DFT results

[r2SCAN meta-GGA] NiRhP6 (space group C2/m): energy of formation = -0.47 eV/atom